Calculated properties

aqueous AlF2(H2O)-OAl(OH)2(H2O) + HF2⁻ reaction (Al–O cleavage, Al2O3 cluster model), explicit solvation by 3 further H2O, 1 mol dm⁻³ etchant, mechanism in which the metal first coordinates the new ligand by LC-ωPBE-D3(BJ)/SMD//B3LYP-D4 (remark: this method missed its lab check; includes the metal's uptake of water; the metal may hold too few waters; forms with a further bridge, which can be much lower, were left out) → Gibbs energy of the reactant complex relative to the separated reactants (25 °C) -31.5 kJ/mol, Gibbs energy of the first transition state relative to the separated reactants (Al-F forms and 2 H transfers, 25 °C) -1.0 kJ/mol, Gibbs energy of the second intermediate relative to the separated reactants (with the bond whole and a new group other than water on the metal, 25 °C) -64.4 kJ/mol
oxidation of the Si–Si bond in the silicon cluster model SiF3-SiH2F by HO2⁻ in aqueous solution, microsolvated by 3 additional H2O, c(etchant) = 1 mol/L, oxidation in multiple steps by ωB97M-V/SMD//B3LYP-D4 (remark: this method missed its lab check) → Gibbs energy of the reactant complex relative to the separated reactants (25 °C) 12.2 kJ/mol, Gibbs energy of the first transition state relative to the separated reactants (Si-O forms and 2 H transfers, 25 °C) 13.6 kJ/mol, Gibbs energy of the first intermediate relative to the separated reactants (adduct, 25 °C) -83.1 kJ/mol, Gibbs energy of the second transition state relative to the separated reactants (Si-O forms, Si-O breaks and H transfer, 25 °C) -36.1 kJ/mol, Gibbs energy of the second intermediate relative to the separated reactants (with the bond whole, 25 °C) -71.5 kJ/mol, Gibbs energy of the third transition state relative to the separated reactants (Si-O forms, Si-Si breaks, O-O breaks and H transfer, 25 °C) -42.0 kJ/mol
Sc–N bond scission in Sc(OH)2(H2O)-NHSc(OH)2(H2O), a molecular model of ScN, via acidic hydrolysis with H3O⁺ in water, reactants plus 3 explicit H2O, etchant conc. 1 M, hydrolysis route by LC-ωPBE-D3(BJ)/SMD//B3LYP-D4 (remark: this method missed its lab check; includes the metal's uptake of water; the metal may hold too few waters; forms with a further bridge, which can be much lower, were left out) → Gibbs energy of the reactant complex relative to the separated reactants (25 °C) -115.2 kJ/mol, Gibbs energy of the transition state relative to the separated reactants (Sc-N breaks and 2 H transfers, 25 °C) -61.5 kJ/mol, Gibbs energy of the product complex relative to the separated reactants (25 °C) -167.9 kJ/mol
the aqueous cleavage of the Si-Ge bond of SiH(OH)2-GeH3 (a cluster model of SiGe) by acid hydrolysis with H3O⁺, 3 further explicit waters, etchant at 1 mol/L, direct path with no adduct by PBE0-D3(BJ)/SMD//B3LYP-D4 (remark: this method missed its lab check; probably too high, as the hydronium must stay beside the bond) → Gibbs energy of the reactant complex relative to the separated reactants (25 °C) 25.5 kJ/mol, Gibbs energy of the first transition state relative to the separated reactants (Si-O forms, Si-Ge breaks and H transfer, 25 °C) 121.0 kJ/mol, Gibbs energy of the intermediate relative to the separated reactants (with the bond broken and a new group on the center, 25 °C) 94.4 kJ/mol, Gibbs energy of the second transition state relative to the separated reactants (2 H transfers, 25 °C) 90.6 kJ/mol, Gibbs energy of the product complex relative to the separated reactants (25 °C) -43.5 kJ/mol
aqueous-phase scission of the aluminum–arsenic bond in AlCl2(H2O)-AsH2 (a molecular model for AlAs) by HCl, route starting with metal binding of the new group, in 1 M pre-associated etchant with 3 extra explicit solvent waters by ωB97M-V/SMD//B3LYP-D4 (remark: this method missed its lab check; includes the metal's uptake of water; the metal may hold too few waters) → Gibbs energy of the reactant complex relative to the separated reactants (25 °C) 3.5 kJ/mol, Gibbs energy of the first transition state relative to the separated reactants (H transfer, 25 °C) 25.4 kJ/mol, Gibbs energy of the first intermediate relative to the separated reactants (with the bond whole and no new group other than water on the metal, 25 °C) -83.8 kJ/mol, Gibbs energy of the second transition state relative to the separated reactants (Al-Cl forms, 25 °C) -36.3 kJ/mol, Gibbs energy of the second intermediate relative to the separated reactants (with the bond whole and a new group other than water on the metal, 25 °C) -68.2 kJ/mol, Gibbs energy of the product complex relative to the separated reactants (25 °C) -87.6 kJ/mol
aqueous cleavage of the Si-C bond of Si(OH)F2-CH2SiH3 (a cluster model of SiC or SiCO) by F⁻ with NH4⁺, 3 additional explicit water molecules, 1 M preassociated etchant, associative pathway by ωB97M-V/SMD//B3LYP-D4 (remark: this method missed its lab check) → Gibbs energy of the reactant complex relative to the separated reactants (25 °C) 15.2 kJ/mol, Gibbs energy of the first transition state relative to the separated reactants (Si-F forms, 25 °C) 18.8 kJ/mol, Gibbs energy of the intermediate relative to the separated reactants (adduct, 25 °C) 5.0 kJ/mol, Gibbs energy of the second transition state relative to the separated reactants (Si-O forms, Si-C breaks and H transfer, 25 °C) 135.7 kJ/mol, Gibbs energy of the product complex relative to the separated reactants (25 °C) -92.3 kJ/mol
aqueous cleavage of the Si-Si bond of SiH2(NH2)-SiH3 (a cluster model of silicon-rich nitride) by water, microsolvated by 3 additional waters, in pure water, associative channel by PBE0-D3(BJ)/SMD//B3LYP-D4 (remark: this method missed its lab check) → Gibbs energy of the reactant complex relative to the separated reactants (25 °C) 11.6 kJ/mol, Gibbs energy of the first transition state relative to the separated reactants (Si-O forms and 4 H transfers, 25 °C) 65.8 kJ/mol, Gibbs energy of the first intermediate relative to the separated reactants (adduct, 25 °C) -8.4 kJ/mol, Gibbs energy of the second transition state relative to the separated reactants (Si-Si breaks, 25 °C) 62.9 kJ/mol, Gibbs energy of the second intermediate relative to the separated reactants (with the bond broken and a new group on the center, 25 °C) 48.2 kJ/mol, Gibbs energy of the product complex relative to the separated reactants (25 °C) -87.9 kJ/mol
aqueous-phase scission of the aluminum–nitrogen bond in AlCl2(H2O)-NHAl(OH)2(H2O) (a molecular model for AlN) by HF, explicit solvation by 3 further H2O, 1 mol dm⁻³ etchant, mechanism in which the metal first coordinates the new ligand by ωB97M-V/SMD//B3LYP-D4 (remark: this method missed its lab check; includes the metal's uptake of water; the metal may hold too few waters; forms with a further bridge, which can be much lower, were left out) → Gibbs energy of the reactant complex relative to the separated reactants (25 °C) -22.6 kJ/mol, Gibbs energy of the first transition state relative to the separated reactants (Al-F forms and H transfer, 25 °C) 15.3 kJ/mol, Gibbs energy of the intermediate relative to the separated reactants (with the bond whole and a new group other than water on the metal, 25 °C) -50.8 kJ/mol, Gibbs energy of the second transition state relative to the separated reactants (Al-N breaks, 25 °C) 12.5 kJ/mol, Gibbs energy of the product complex relative to the separated reactants (25 °C) -103.8 kJ/mol
aqueous-phase scission of the silicon–oxygen bond in Si(OSiH3)(OH)2-OSiH3 (a molecular model for SiO2) by H3PO4, 4 extra explicit H2O, [etchant] = 1 M, associative pathway by ωB97M-V/C-PCM//B3LYP-D4 (remark: this method missed its lab check) → Gibbs energy of the reactant complex relative to the separated reactants (25 °C) 17.5 kJ/mol, Gibbs energy of the first transition state relative to the separated reactants (Si-O forms, 25 °C) 55.3 kJ/mol, Gibbs energy of the first intermediate relative to the separated reactants (adduct, 25 °C) 47.9 kJ/mol, Gibbs energy of the second intermediate relative to the separated reactants (adduct, 25 °C) 71.8 kJ/mol, Gibbs energy of the product complex relative to the separated reactants (25 °C) 32.5 kJ/mol
breaking of the silicon-silicon bond in SiH2(SiH3)-SiH3 (a molecular model of silicon) by the F⁻ ion in water, 4 extra explicit H2O, [etchant] = 1 M, associative pathway by LC-ωPBE-D3(BJ)/SMD//B3LYP-D4 (remark: this method missed its lab check) → Gibbs energy of the reactant complex relative to the separated reactants (25 °C) 32.1 kJ/mol, Gibbs energy of the first transition state relative to the separated reactants (Si-F forms, 25 °C) 70.0 kJ/mol, Gibbs energy of the first intermediate relative to the separated reactants (adduct, 25 °C) 58.8 kJ/mol, Gibbs energy of the second transition state relative to the separated reactants (Si-O forms and Si-Si breaks, 25 °C) 122.0 kJ/mol, Gibbs energy of the second intermediate relative to the separated reactants (with the bond broken and a new group on the center, 25 °C) 110.3 kJ/mol, Gibbs energy of the third transition state relative to the separated reactants (2 H transfers, 25 °C) 119.7 kJ/mol
the aqueous cleavage of the Si-O bond of Si(OH)3-OSO2OH (a cluster model of SiO2 in sulfuric acid) by H2PO4⁻, 3 further explicit waters, etchant at 1 mol/L, associative path by LC-ωPBE-D3(BJ)/SMD//B3LYP-D4 (remark: this method missed its lab check) → Gibbs energy of the reactant complex relative to the separated reactants (25 °C) -66.4 kJ/mol, Gibbs energy of the first transition state relative to the separated reactants (Si-O forms, 25 °C) -38.4 kJ/mol, Gibbs energy of the intermediate relative to the separated reactants (adduct, 25 °C) -59.6 kJ/mol, Gibbs energy of the second transition state relative to the separated reactants (Si-O breaks, 25 °C) -42.7 kJ/mol, Gibbs energy of the product complex relative to the separated reactants (25 °C) -94.2 kJ/mol
the aqueous cleavage of the Hf-O bond of Hf(OH)3-OHf(OH)3 (a cluster model of HfO2) by H3PO4, 1 further explicit water, etchant at 1 mol/L, a path on which the metal first binds the new group by LC-ωPBE-D3(BJ)/SMD//B3LYP-D4 (remark: this method missed its lab check; includes the metal's uptake of water; the metal may hold too few waters; forms with a further bridge, which can be much lower, were left out) → Gibbs energy of the reactant complex relative to the separated reactants (25 °C) -52.1 kJ/mol, Gibbs energy of the first intermediate relative to the separated reactants (with the bond whole and a new group other than water on the metal, 25 °C) -105.2 kJ/mol, Gibbs energy of the second transition state relative to the separated reactants (H transfer, 25 °C) -88.8 kJ/mol, Gibbs energy of the second intermediate relative to the separated reactants (with the bond whole and a new group other than water on the metal, 25 °C) -105.3 kJ/mol, Gibbs energy of the third transition state relative to the separated reactants (Hf-O forms, 25 °C) -88.9 kJ/mol, Gibbs energy of the third intermediate relative to the separated reactants (with the bond whole and a new group other than water on the metal, 25 °C) -114.5 kJ/mol
H3PO4-induced Zr–O bond scission in Zr(OSiH3)2(OH)-OSiH3 (a cluster representing zirconium silicate) in water, explicit solvation by 3 further H2O, 1 mol dm⁻³ etchant, mechanism in which the metal first coordinates the new ligand by LC-ωPBE-D3(BJ)/SMD//B3LYP-D4 (remark: this method missed its lab check; includes the metal's uptake of water; the metal may hold too few waters; forms with a further bridge, which can be much lower, were left out) → Gibbs energy of the reactant complex relative to the separated reactants (25 °C) -48.7 kJ/mol, Gibbs energy of the first transition state relative to the separated reactants (Zr-O forms, 25 °C) -12.7 kJ/mol, Gibbs energy of the first intermediate relative to the separated reactants (with the bond whole and a new group other than water on the metal, 25 °C) -72.5 kJ/mol, Gibbs energy of the second intermediate relative to the separated reactants (with the bond whole and a new group other than water on the metal, 25 °C) -47.3 kJ/mol, Gibbs energy of the third transition state relative to the separated reactants (Zr-O breaks, 25 °C) -18.8 kJ/mol, Gibbs energy of the product complex relative to the separated reactants (25 °C) -43.4 kJ/mol
aqueous-phase hydrolysis of the Si-Ge linkage by water in the SiH2(GeH3)-GeH3 cluster representing SiGe, no added explicit waters, c(etchant) = 1 mol dm⁻³, adduct-free direct pathway by r²SCAN-D4/SMD//B3LYP-D4 (remark: this method missed its lab check) → Gibbs energy of the reactant complex relative to the separated reactants (25 °C) 11.5 kJ/mol, Gibbs energy of the transition state relative to the separated reactants (Si-O forms, Si-Ge breaks and H transfer, 25 °C) 160.3 kJ/mol, Gibbs energy of the product complex relative to the separated reactants (25 °C) -30.2 kJ/mol
aqueous cleavage of the Si-C bond of Si(OH)3-CH2F (a cluster model of a low-k film, as made or after a plasma) by acid hydrolysis with H3O⁺, 3 extra explicit H2O, [etchant] = 1 M, associative pathway by DLPNO-CCSD(T)/CBS//B3LYP-D4 plus ωB97M-V/SMD solvation (remark: this method missed its lab check; probably too high, as the hydronium must stay beside the bond) → Gibbs energy of the reactant complex relative to the separated reactants (25 °C) 32.2 kJ/mol, Gibbs energy of the first transition state relative to the separated reactants (Si-O forms, 25 °C) 65.2 kJ/mol, Gibbs energy of the intermediate relative to the separated reactants (adduct, 25 °C) 55.5 kJ/mol, Gibbs energy of the second transition state relative to the separated reactants (Si-C breaks and 2 H transfers, 25 °C) 201.2 kJ/mol, Gibbs energy of the product complex relative to the separated reactants (25 °C) -70.5 kJ/mol
aqueous-phase scission of the titanium–oxygen bond in TiF3-OTi(OH)3 (a molecular model for TiO2) by H3PO4, explicit solvation by 3 further H2O, 1 mol dm⁻³ etchant, mechanism in which the metal first coordinates the new ligand by ωB97M-V/SMD//B3LYP-D4 (remark: this method missed its lab check; includes the metal's uptake of water; the metal may hold too few waters; forms with a further bridge, which can be much lower, were left out) → Gibbs energy of the reactant complex relative to the separated reactants (25 °C) -41.7 kJ/mol, Gibbs energy of the first transition state relative to the separated reactants (Ti-O forms, 25 °C) -19.3 kJ/mol, Gibbs energy of the first intermediate relative to the separated reactants (with the bond whole and a new group other than water on the metal, 25 °C) -64.4 kJ/mol, Gibbs energy of the second transition state relative to the separated reactants (H transfer, 25 °C) -29.8 kJ/mol, Gibbs energy of the second intermediate relative to the separated reactants (with the bond whole and a new group other than water on the metal, 25 °C) -53.2 kJ/mol, Gibbs energy of the third transition state relative to the separated reactants (Ti-O breaks, 25 °C) -14.1 kJ/mol
oxidation of the Si-Si bond of SiH2F-SiH3 (Si cluster model) by peracetic acid(aq) with HF(aq), 3 additional explicit water molecules, 1 M preassociated etchant, stepwise oxidation by LC-ωPBE-D3(BJ)/SMD//B3LYP-D4 (remark: this method missed its lab check) → Gibbs energy of the reactant complex relative to the separated reactants (25 °C) 16.4 kJ/mol, Gibbs energy of the intermediate relative to the separated reactants (adduct, 25 °C) 35.4 kJ/mol, Gibbs energy of the second transition state relative to the separated reactants (Si-O forms, Si-Si breaks, O-O breaks and 3 H transfers, 25 °C) 93.1 kJ/mol, Gibbs energy of the product complex relative to the separated reactants (25 °C) -510.1 kJ/mol
the aqueous oxidation of the Si-Si bond of SiF3-Si(SiH3)(GeH3)2 (a cluster model of SiGe) by HO2⁻, 3 further explicit waters, etchant at 1 mol/L, multistep oxidation by r²SCAN-D4/SMD//B3LYP-D4 (remark: this method missed its lab check) → Gibbs energy of the reactant complex relative to the separated reactants (25 °C) 19.0 kJ/mol, Gibbs energy of the intermediate relative to the separated reactants (adduct, 25 °C) -59.8 kJ/mol, Gibbs energy of the second transition state relative to the separated reactants (Si-O forms, Si-Si breaks, O-O breaks and H transfer, 25 °C) -63.8 kJ/mol, Gibbs energy of the product complex relative to the separated reactants (25 °C) -562.2 kJ/mol
the aqueous cleavage of the Si-N bond of Si(OH)3-NHSi(OH)3 (a cluster model of silicon nitride) by H2PO4⁻, 3 further explicit waters, etchant at 1 mol/L, associative path by PBE0-D3(BJ)/SMD//B3LYP-D4 (remark: this method missed its lab check) → Gibbs energy of the reactant complex relative to the separated reactants (25 °C) -19.2 kJ/mol, Gibbs energy of the first transition state relative to the separated reactants (Si-O forms, 25 °C) 41.7 kJ/mol, Gibbs energy of the intermediate relative to the separated reactants (adduct, 25 °C) -3.8 kJ/mol, Gibbs energy of the second transition state relative to the separated reactants (Si-N breaks, 25 °C) 4.8 kJ/mol, Gibbs energy of the product complex relative to the separated reactants (25 °C) -51.8 kJ/mol
H2O2 oxidation of the Si–H bond in Si(OSiH3)(SiH3)2-H in water in the presence of HF (cluster model of native oxide on Si), 3 additional explicit water molecules, 1 M preassociated etchant, stepwise oxidation by r²SCAN-D4/SMD//B3LYP-D4 (remark: this method missed its lab check) → Gibbs energy of the reactant complex relative to the separated reactants (25 °C) 28.8 kJ/mol, Gibbs energy of the first transition state relative to the separated reactants (Si-O forms and 3 H transfers, 25 °C) 64.2 kJ/mol, Gibbs energy of the intermediate relative to the separated reactants (adduct, 25 °C) 69.1 kJ/mol, Gibbs energy of the second transition state relative to the separated reactants (H-O forms, Si-H breaks, O-O breaks and H transfer, 25 °C) 56.9 kJ/mol, Gibbs energy of the product complex relative to the separated reactants (25 °C) -419.5 kJ/mol
aqueous-phase hydrolysis of the Si-O linkage by water in the SiF3-OSiH3 cluster representing SiO2, microsolvated by 2 additional waters, in pure water, associative channel by r²SCAN-D4/SMD//B3LYP-D4 (remark: this method missed its lab check) → Gibbs energy of the reactant complex relative to the separated reactants (25 °C) 17.8 kJ/mol, Gibbs energy of the first intermediate relative to the separated reactants (adduct, 25 °C) 0.3 kJ/mol, Gibbs energy of the second transition state relative to the separated reactants (H transfer, 25 °C) 20.6 kJ/mol, Gibbs energy of the second intermediate relative to the separated reactants (adduct, 25 °C) 5.1 kJ/mol, Gibbs energy of the third transition state relative to the separated reactants (H transfer, 25 °C) 16.9 kJ/mol, Gibbs energy of the third intermediate relative to the separated reactants (adduct, 25 °C) 20.0 kJ/mol
aqueous-phase hydrolysis of the Si-Ge linkage by water in the Si(GeH3)(OH)2-GeH3 cluster representing SiGe, microsolvated by 6 additional waters, in pure water, associative channel by ωB97M-V/C-PCM//B3LYP-D4 (remark: this method missed its lab check) → Gibbs energy of the reactant complex relative to the separated reactants (25 °C) 11.4 kJ/mol, Gibbs energy of the first transition state relative to the separated reactants (Si-O forms, 25 °C) 57.0 kJ/mol, Gibbs energy of the first intermediate relative to the separated reactants (adduct, 25 °C) 52.0 kJ/mol, Gibbs energy of the second transition state relative to the separated reactants (Si-Ge breaks and H transfer, 25 °C) 78.6 kJ/mol, Gibbs energy of the second intermediate relative to the separated reactants (with the bond broken and a new group on the center, 25 °C) 49.9 kJ/mol, Gibbs energy of the product complex relative to the separated reactants (25 °C) -85.7 kJ/mol
aqueous H2O2 oxidation of Si–H in Si(SiH3)2(OH)-H with HF present, a cluster model of Si, 3 additional explicit water molecules, 1 M preassociated etchant, stepwise oxidation by DLPNO-CCSD(T)/CBS//B3LYP-D4 plus ωB97M-V/SMD solvation (remark: this method missed its lab check) → Gibbs energy of the reactant complex relative to the separated reactants (25 °C) 21.8 kJ/mol, Gibbs energy of the intermediate relative to the separated reactants (adduct, 25 °C) 77.8 kJ/mol, Gibbs energy of the second transition state relative to the separated reactants (H-O forms, Si-H breaks, O-O breaks and 3 H transfers, 25 °C) 113.2 kJ/mol, Gibbs energy of the product complex relative to the separated reactants (25 °C) -430.0 kJ/mol
aqueous-phase scission of the scandium–nitrogen bond in Sc(OH)F(H2O)-NHSc(OH)2(H2O) (a molecular model for ScN) by HF, explicit solvation by 3 further H2O, 1 mol dm⁻³ etchant, mechanism in which the metal first coordinates the new ligand by PBE0-D3(BJ)/SMD//B3LYP-D4 (remark: this method missed its lab check; includes the metal's uptake of water; the metal may hold too few waters; forms with a further bridge, which can be much lower, were left out) → Gibbs energy of the reactant complex relative to the separated reactants (25 °C) -83.1 kJ/mol, Gibbs energy of the first transition state relative to the separated reactants (Sc-F forms, 25 °C) -53.6 kJ/mol, Gibbs energy of the intermediate relative to the separated reactants (with the bond whole and a new group other than water on the metal, 25 °C) -108.0 kJ/mol, Gibbs energy of the second transition state relative to the separated reactants (Sc-N breaks and H transfer, 25 °C) -63.7 kJ/mol, Gibbs energy of the product complex relative to the separated reactants (25 °C) -169.1 kJ/mol
aqueous oxidation of the Si-C bond in Si(OH)F2-CH2SiH3, a cluster model of SiC or SiCO, by the HO2⁻ anion, microsolvated by 3 additional H2O, c(etchant) = 1 mol/L, oxidation in multiple steps by DLPNO-CCSD(T)/CBS//B3LYP-D4 plus ωB97M-V/SMD solvation (remark: this method missed its lab check) → Gibbs energy of the reactant complex relative to the separated reactants (25 °C) -24.1 kJ/mol, Gibbs energy of the first transition state relative to the separated reactants (Si-O forms, 25 °C) 15.0 kJ/mol, Gibbs energy of the intermediate relative to the separated reactants (adduct, 25 °C) -17.7 kJ/mol, Gibbs energy of the second transition state relative to the separated reactants (C-O forms, Si-C breaks and O-O breaks, 25 °C) 67.6 kJ/mol, Gibbs energy of the product complex relative to the separated reactants (25 °C) -352.8 kJ/mol
the aqueous cleavage of the Mo-O bond of MoO2(OH)-OMoO2OH (a cluster model of MoO3) by HF, 2 further explicit waters, etchant at 1 mol/L, a path on which the metal first binds the new group by r²SCAN-D4/SMD//B3LYP-D4 (remark: this method missed its lab check; includes the metal's uptake of water; the metal may hold too few waters; forms with a further bridge, which can be much lower, were left out) → Gibbs energy of the reactant complex relative to the separated reactants (25 °C) 5.5 kJ/mol, Gibbs energy of the first transition state relative to the separated reactants (Mo-F forms and H transfer, 25 °C) 15.9 kJ/mol, Gibbs energy of the intermediate relative to the separated reactants (with the bond whole and a new group other than water on the metal, 25 °C) -28.7 kJ/mol, Gibbs energy of the second transition state relative to the separated reactants (Mo-O breaks and H transfer, 25 °C) 12.1 kJ/mol, Gibbs energy of the product complex relative to the separated reactants (25 °C) -2.9 kJ/mol
Si–Si scission by aqueous NH4⁺/HF2⁻ in SiH(SiH3)(OH)-SiH3 (Si cluster model), 3 additional explicit water molecules, 1 M preassociated etchant, associative pathway by LC-ωPBE-D3(BJ)/SMD//B3LYP-D4 (remark: this method missed its lab check) → Gibbs energy of the reactant complex relative to the separated reactants (25 °C) 21.1 kJ/mol, Gibbs energy of the first transition state relative to the separated reactants (Si-F forms and 2 H transfers, 25 °C) 61.1 kJ/mol, Gibbs energy of the intermediate relative to the separated reactants (adduct, 25 °C) 37.2 kJ/mol, Gibbs energy of the second transition state relative to the separated reactants (Si-Si breaks and 3 H transfers, 25 °C) 97.2 kJ/mol, Gibbs energy of the product complex relative to the separated reactants (25 °C) -84.5 kJ/mol
aqueous reaction of HF with Si(NH2)3–NH2 (a molecular model of silicon nitride) to cleave the Si–N linkage, no extra explicit waters, [etchant] = 1 mol/L, by an associative mechanism by ωB97M-V/SMD//B3LYP-D4 (remark: this method missed its lab check) → Gibbs energy of the reactant complex relative to the separated reactants (25 °C) -19.6 kJ/mol, Gibbs energy of the first transition state relative to the separated reactants (Si-F forms and H transfer, 25 °C) 12.6 kJ/mol, Gibbs energy of the intermediate relative to the separated reactants (adduct, 25 °C) -65.9 kJ/mol, Gibbs energy of the second transition state relative to the separated reactants (Si-N breaks, 25 °C) -54.4 kJ/mol, Gibbs energy of the product complex relative to the separated reactants (25 °C) -76.8 kJ/mol
the aqueous cleavage of the Sc-O bond of ScCl2(H2O)-OSc(OH)2(H2O) (a cluster model of Sc2O3) by H3PO4, 3 further explicit waters, etchant at 1 mol/L, a path on which the metal first binds the new group by ωB97M-V/C-PCM//B3LYP-D4 (remark: this method missed its lab check; includes the metal's uptake of water; the metal may hold too few waters; forms with a further bridge, which can be much lower, were left out) → Gibbs energy of the reactant complex relative to the separated reactants (25 °C) -124.6 kJ/mol, Gibbs energy of the first transition state relative to the separated reactants (Sc-O forms, 25 °C) -122.2 kJ/mol, Gibbs energy of the first intermediate relative to the separated reactants (with the bond whole and a new group other than water on the metal, 25 °C) -192.9 kJ/mol, Gibbs energy of the second intermediate relative to the separated reactants (with the bond whole and a new group other than water on the metal, 25 °C) -137.5 kJ/mol, Gibbs energy of the third transition state relative to the separated reactants (Sc-O breaks, 25 °C) -142.1 kJ/mol, Gibbs energy of the product complex relative to the separated reactants (25 °C) -171.9 kJ/mol
Si–H bond of SiH2(GeH3)–H, a SiGe cluster model, cleaved by HF2⁻ with NH4⁺ in water, 3 additional explicit water molecules, 1 M preassociated etchant, associative pathway by ωB97M-V/C-PCM//B3LYP-D4 (remark: this method missed its lab check) → Gibbs energy of the reactant complex relative to the separated reactants (25 °C) 38.0 kJ/mol, Gibbs energy of the first transition state relative to the separated reactants (Si-F forms and 2 H transfers, 25 °C) 79.0 kJ/mol, Gibbs energy of the intermediate relative to the separated reactants (adduct, 25 °C) 63.0 kJ/mol, Gibbs energy of the second transition state relative to the separated reactants (Si-H breaks and H transfer, 25 °C) 79.9 kJ/mol, Gibbs energy of the product complex relative to the separated reactants (25 °C) -53.0 kJ/mol
aqueous oxidation of the Si-Si bond of Si(OH)-Si at a corner of a ten-atom cage cut from silicon and capped with H, as on a (111) face (a cluster model of silicon) by H2SO5, 3 additional explicit water molecules, 1 M preassociated etchant, stepwise oxidation by ωB97M-V/SMD//B3LYP-D4 (remark: this method missed its lab check) → Gibbs energy of the reactant complex relative to the separated reactants (25 °C) 15.0 kJ/mol, Gibbs energy of the intermediate relative to the separated reactants (adduct, 25 °C) 81.7 kJ/mol, Gibbs energy of the second transition state relative to the separated reactants (Si-O forms, Si-Si breaks, O-O breaks and 2 H transfers, 25 °C) 95.7 kJ/mol, Gibbs energy of the product complex relative to the separated reactants (25 °C) -490.8 kJ/mol
the aqueous cleavage of the Si-Ge bond of SiH2(OH)-GeH3 (a cluster model of SiGe) by HF2⁻ with NH4⁺, 3 further explicit waters, etchant at 1 mol/L, its parts already together, associative path by r²SCAN-D4/SMD//B3LYP-D4 (remark: this method missed its lab check) → Gibbs energy of the reactant complex relative to the separated reactants (25 °C) 17.2 kJ/mol, Gibbs energy of the first transition state relative to the separated reactants (Si-F forms and 2 H transfers, 25 °C) 51.5 kJ/mol, Gibbs energy of the first intermediate relative to the separated reactants (adduct, 25 °C) 34.6 kJ/mol, Gibbs energy of the second transition state relative to the separated reactants (Si-Ge breaks, 25 °C) 49.5 kJ/mol, Gibbs energy of the second intermediate relative to the separated reactants (with the bond broken and a new group on the center, 25 °C) 33.6 kJ/mol, Gibbs energy of the third transition state relative to the separated reactants (3 H transfers, 25 °C) 27.4 kJ/mol